Computed values

crystal  space group  system  functional  result
rhombohedral MgHg3S4  #160  under biaxial strain of +1.5% in the (11-20) plane  r²SCAN  mean atomic volume 25.6 Å3/atom
SiGe3N4O2  P1  -  r2SCAN+rVV10  calculated band gap 3.87 eV
RbKSc2P2O  I4mm  -  r²SCAN  formation energy -1.70 eV/atom
HfMoNb  P4/nmm  -  sX-LDA  calculated band gap 0.00 eV